Calculated properties

Ca₃NbFe₂S₉ (P3̄m1) by PBEsol+DMFT => largest screened d-shell local moment in the paramagnetic phase 2.639 Bohr magnetons, max. instantaneous d moment 2.885 Bohr magnetons
Cr₂OSeBr₂ (Pmmn), 1 GPa by PBEsol+DMFT => largest screened d-shell local moment in the paramagnetic phase 3.134 Bohr magnetons, max. instantaneous d moment 3.305 Bohr magnetons
C₁₂H₁₂Cl₄CuN₂ (P1̄) by PBEsol+DMFT => largest screened d-shell local moment in the paramagnetic phase 0.767 Bohr magnetons, max. instantaneous d moment 0.888 Bohr magnetons
MnCo₃Ga₂ (P3̄m1), 6 GPa by PBEsol+DMFT => largest screened d-shell local moment in the paramagnetic phase 3.299 Bohr magnetons, max. instantaneous d moment 3.507 Bohr magnetons
Cu3AsS4 (Pc) by PBEsol+DMFT => largest screened d-shell local moment in the paramagnetic phase 0.017 Bohr magnetons, max. instantaneous d moment 0.404 Bohr magnetons, mass enhancement factor 1.004
FeCoF₆ (R3̄) by PBEsol+DMFT => largest screened d-shell local moment in the paramagnetic phase 4.782 Bohr magnetons, max. instantaneous d moment 4.803 Bohr magnetons
Fe₃Ir (P4/mmm), biaxial ε_∥ = +2.4%, (001) plane by PBEsol+DMFT => largest screened d-shell local moment in the paramagnetic phase 2.271 Bohr magnetons, max. instantaneous d moment 2.612 Bohr magnetons
TiCo2Sn (P4/mmm) by PBEsol+DMFT => largest screened d-shell local moment in the paramagnetic phase 0.450 Bohr magnetons, max. instantaneous d moment 1.601 Bohr magnetons, mass enhancement factor 1.748
FeCo₄Pt (P6/mmm), strained +4.5% in shear between [0001] and [112̄0] by PBEsol+DMFT => largest screened d-shell local moment in the paramagnetic phase 2.373 Bohr magnetons, max. instantaneous d moment 2.681 Bohr magnetons
HfZr₂CoNi₂Al₃ (Amm2), biaxial ε_∥ = +2%, (001) plane by PBEsol+DMFT => largest screened d-shell local moment in the paramagnetic phase 0.135 Bohr magnetons, max. instantaneous d moment 1.363 Bohr magnetons, mass enhancement factor 1.127
Ag₂Ni₅ (I4/mmm) by PBEsol+DMFT => largest screened d-shell local moment in the paramagnetic phase 0.379 Bohr magnetons, max. instantaneous d moment 1.040 Bohr magnetons, mass enhancement factor 2.528
Fe₂PdPtTe₈ (C2/m) by PBEsol+DMFT => largest screened d-shell local moment in the paramagnetic phase 0.749 Bohr magnetons, max. instantaneous d moment 1.757 Bohr magnetons, mass enhancement factor 1.564
InFeGaF₆ (C2) by PBEsol+DMFT => largest screened d-shell local moment in the paramagnetic phase 3.925 Bohr magnetons, max. instantaneous d moment 3.934 Bohr magnetons
TaW₂Co (Fm3̄m) by PBEsol+DMFT (remark: not the ground state) => largest screened d-shell local moment in the paramagnetic phase 0.653 Bohr magnetons, max. instantaneous d moment 1.589 Bohr magnetons, mass enhancement factor 1.534
TiTaSTe₃ (P3m1), constrained to the ZrTaSTe₃ lattice by PBEsol+DMFT => largest screened d-shell local moment in the paramagnetic phase 0.129 Bohr magnetons, max. instantaneous d moment 1.537 Bohr magnetons, mass enhancement factor 1.054
SrRuCuZn (R3m) by PBEsol+DMFT => largest screened d-shell local moment in the paramagnetic phase 0.130 Bohr magnetons, max. instantaneous d moment 1.327 Bohr magnetons, mass enhancement factor 1.200
Co₃AgAu₂Sb₆ (R3̄) by PBEsol+DMFT => largest screened d-shell local moment in the paramagnetic phase 0.235 Bohr magnetons, max. instantaneous d moment 1.359 Bohr magnetons, mass enhancement factor 1.282
ZnPt₄Ni₂Pd₂ (Imm2), constrained to the MgPt₄Ni₂Pd₂ lattice by PBEsol+DMFT => largest screened d-shell local moment in the paramagnetic phase 0.452 Bohr magnetons, max. instantaneous d moment 1.051 Bohr magnetons, mass enhancement factor 1.587
MnNi2Al4 (R-3m), on the lattice of MnPt2Al4 by PBEsol+DMFT => largest screened d-shell local moment in the paramagnetic phase 2.426 Bohr magnetons, max. instantaneous d moment 2.868 Bohr magnetons
Ta₅Ti₃ (Im3̄m), constrained to the Ta₅W₃ lattice by PBEsol+DMFT => largest screened d-shell local moment in the paramagnetic phase 0.263 Bohr magnetons, max. instantaneous d moment 1.631 Bohr magnetons, mass enhancement factor 1.110
TiMnTe₄ (P3̄m1), (0001)-plane biaxial strain: +3%, cell clamped out of plane by PBEsol+DMFT => largest screened d-shell local moment in the paramagnetic phase 3.089 Bohr magnetons, max. instantaneous d moment 3.321 Bohr magnetons
Nd2MnReGe2 (P-4m2) by PBEsol+DMFT => largest screened d-shell local moment in the paramagnetic phase 2.781 Bohr magnetons, max. instantaneous d moment 3.120 Bohr magnetons
hexagonal nickel monoselenide (P6₃/mmc) by PBEsol+DMFT => largest screened d-shell local moment in the paramagnetic phase 0.153 Bohr magnetons, max. instantaneous d moment 1.048 Bohr magnetons, mass enhancement factor 1.468
Ag₂CuAlSe₄ (I4̄), +2.4% uniaxial strain parallel to [001] by PBEsol+DMFT => largest screened d-shell local moment in the paramagnetic phase 0.025 Bohr magnetons, max. instantaneous d moment 0.402 Bohr magnetons, mass enhancement factor 1.004
Y₅CoPd₄ (P4/mmm), constrained to the Y₅CoAg₄ lattice by PBEsol+DMFT => largest screened d-shell local moment in the paramagnetic phase 0.838 Bohr magnetons, max. instantaneous d moment 1.645 Bohr magnetons, mass enhancement factor 1.608
Co₅Al₇ (Amm2) by PBEsol+DMFT => largest screened d-shell local moment in the paramagnetic phase 0.345 Bohr magnetons, max. instantaneous d moment 1.391 Bohr magnetons, mass enhancement factor 1.462
BaRh₂Sn (Pmmn) by PBEsol+DMFT => largest screened d-shell local moment in the paramagnetic phase 0.085 Bohr magnetons, max. instantaneous d moment 1.090 Bohr magnetons, mass enhancement factor 1.135
Mn₃P (Cmcm), -2.4% axial strain along [010] at fixed cross-section by PBEsol+DMFT => largest screened d-shell local moment in the paramagnetic phase 1.553 Bohr magnetons, max. instantaneous d moment 2.436 Bohr magnetons, mass enhancement factor 3.182
Zr₃Ru₃Ge₂Si (P6̄2m) by PBEsol+DMFT => largest screened d-shell local moment in the paramagnetic phase 0.108 Bohr magnetons, max. instantaneous d moment 1.482 Bohr magnetons, mass enhancement factor 1.092
TaCo₂ (Fd3̄m), constrained to the PuCo₂ lattice by PBEsol+DMFT => largest screened d-shell local moment in the paramagnetic phase 0.348 Bohr magnetons, max. instantaneous d moment 1.532 Bohr magnetons, mass enhancement factor 1.485
Ti₂SiCrC₄ (P3m1), constrained to the Ti₂SiMoC₄ lattice by PBEsol+DMFT => largest screened d-shell local moment in the paramagnetic phase 1.308 Bohr magnetons, max. instantaneous d moment 2.211 Bohr magnetons
NaRhF₆ (R3̄) by PBEsol+DMFT => largest screened d-shell local moment in the paramagnetic phase 1.678 Bohr magnetons, max. instantaneous d moment 2.038 Bohr magnetons